Simulation summary

We ran r2SCAN+SOC on LaNb2Co9 (R-3m, rhombohedral) and found that its orbital moments (spins along c, La) is -0.030 μB, its orbital moments (spins along c, Nb) is 0.010 μB, its orbital moments (spins along a, La) is -0.020 μB and its orbital moments (spins along a, Nb) is 0.010 μB.

We ran r2SCAN+SOC on Fe4CoPt3 (I4/mmm, tetragonal) and found that its orbital moments (spins along c, Fe) is 0.070 μB, its orbital moments (spins along c, Co) is 0.071 μB, its orbital moments (spins along a, Fe) is 0.072 μB and its orbital moments (spins along a, Co) is 0.061 μB.

We ran r2SCAN+SOC on MnRu2As (Fm-3m, cubic) and found that its orbital moments (spins along [1 1 −1], Mn) is 0.025 μB and its orbital moments (spins along [1 −1 0], Mn) is 0.027 μB.

We ran r2SCAN+SOC on Li3MoCl6 (P-31c, trigonal) and found that its orbital moments (spins along c, Cl) is 0.002 μB and its orbital moments (spins along [1 −1 0], Cl) is 0.002 μB.